formula	space group	system	expt.	functional	remark	result
diamond cubic Si	Fd-3m	vacancy of Si next to interstitial Cl, net spin 0 μB at charge +1 and 1 μB at charge 0	-	HSE06	may be a broken-symmetry spin state	(+/0) CTL above the VBM 0.76 eV; (+/0) CTL below the CBM 0.38 eV
monoclinic HfO2	#14	carbon substitutional on hafnium	-	DD-RSH-CAM	a charge may not be stable; the carriers may be the host's own	(4+/3+) CTL above the VBM 0.11 eV; (4+/3+) CTL below the CBM 6.68 eV
monoclinic ZrO2	#14	oxygen vacancy, O site with 3 Zr ligands, mean bond length 2.09 Å, net spin moment 1 μB when the charge is +1 and 0 μB when it is 0, metastable geometry at charge 0	-	HISS	this method missed its lab check	(+/0) CTL above the VBM 4.79 eV; (+/0) CTL below the CBM 1.35 eV
3C-SiC	F-43m	Pd on C's site	-	r2SCAN with HSE06 band edges	less sure for a partly filled d or f shell	(2+/+) CTL above the VBM 1.75 eV; (2+/+) CTL below the CBM 0.47 eV; (+/0) CTL above the VBM 2.11 eV; (+/0) CTL below the CBM 0.12 eV
wurtzite ZnO	-	gold substitutional on zinc	ZnO (P63mc): defect level above the valence band 450 meV (for Au, acceptor, approximate), defect level above the valence band 450 meV (for Au, acceptor, on Zn site)	r2SCAN with HSE06 band edges	spin-orbit coupling matters here, and is left out; less sure for a partly filled d or f shell; the host's gap may be too narrow; this method missed its lab check	(+/0) CTL above the VBM 0.83 eV; (+/0) CTL below the CBM 1.72 eV; (0/-) CTL above the VBM 1.65 eV; (0/-) CTL below the CBM 0.90 eV
one N atom replacing one O atom in amorphous In-Ga-Zn oxide (In:Ga:Zn atomic ratio 5:1:3)	-	3-fold O site, pre-defect distances 1.91/1.99 Å to Zn and 2.25 Å to In	-	HSE06	a learned potential made the glass; not checked against measurements, and a related check on crystals missed; one site in one model	(+/-) CTL above the VBM 1.50 eV
substrate-free 1L 2H-WSe2 with one Fe adatom	-	-	-	HSE06	such values missed their lab check	(+/0) CTL above the VBM 1.17 eV; (+/0) CTL below the CBM 0.91 eV; (+1/0) transition level referenced to vacuum -4.31 eV; (0/-) CTL above the VBM 2.34 eV; (0/-) CTL below the CBM -0.27 eV; (0/-1) transition level referenced to vacuum -3.13 eV
2H-MoTe2	-	hydrogen substitutional on tellurium	-	G0W0@r2SCAN + r2SCAN+rVV10 relaxation energies	not converged with the cell's size; not checked against measurements	(+/0) CTL above the VBM 0.40 eV
W-site Si in free-standing 2H-WS2 single layer	-	-	-	r2SCAN+rVV10	such values missed their lab check	(-/2-) CTL above the VBM 1.96 eV; (-/2-) CTL below the CBM 0.01 eV; (-1/-2) transition level referenced to vacuum -3.99 eV
zinc-blende GaSb	F-43m	Ge on Sb's site	GaSb (F-43m): defect level above the valence band 9.5 meV, or 0.0095 eV (for Ge, acceptor, Sb site); GaSb (zincblende, F-43m): defect level above the valence band 0.009 eV (for Ge, acceptor, approximate)	DD-RSH-CAM + a hydrogenic model with r2SCAN's band mass	an unsure finite-size correction; spin-orbit coupling matters here, and is left out; this method missed its lab check	(0/-) CTL above the VBM 0.02 eV; (0/-) CTL below the CBM 1.00 eV
rutile GeO2	#136	interstitial phosphorus atom	-	DD-RSH-CAM	a lower state may be missing; the host's gap may be too wide; this method missed its lab check	(3+/+) CTL above the VBM 5.03 eV; (3+/+) CTL below the CBM 0.20 eV
rhombohedral LiNbO3	#161	interstitial copper atom	-	DD-RSH-CAM	a lower state may be missing; less sure for a partly filled d or f shell; a charge may not be stable; the carriers may be the host's own; the guest may have taken a host atom's site; this method missed its lab check	(4+/3+) CTL above the VBM 1.58 eV; (4+/3+) CTL below the CBM 4.71 eV
F substituting for Se in free-standing monolayer 1T-HfSe2	-	-	-	r2SCAN+rVV10	a shallow level, mostly set by the cell's size; depends on the cell's size; such values missed their lab check	(+/0) CTL above the VBM 0.78 eV; (+/0) CTL below the CBM 0.17 eV; (+1/0) transition level referenced to vacuum -5.11 eV
corundum (Al2O3)	-	interstitial titanium atom	-	G0W0@r2SCAN + r2SCAN relaxation energies	a lower state may be missing; the guest may have taken a host atom's site; less sure for a partly filled d or f shell; an unsure finite-size correction; the host's gap may be too narrow; not converged with the cell's size; not checked against measurements	(4+/3+) CTL above the VBM 3.52 eV
monoclinic HfZrO4	#4	interstitial arsenic atom, ordered alloy	-	r2SCAN with HSE06 band edges	a lower state may be missing; the host's gap may be too narrow	(3+/+) CTL above the VBM 2.94 eV; (3+/+) CTL below the CBM 2.76 eV; (+/-) CTL above the VBM 3.50 eV; (+/-) CTL below the CBM 2.21 eV
orthorhombic GeAsSe	#52	hydrogen substitutional on selenium	-	G0W0@r2SCAN + r2SCAN+rVV10 relaxation energies	not converged with the cell's size; not checked against measurements	(+/0) CTL above the VBM 1.12 eV; (0/-) CTL above the VBM 1.37 eV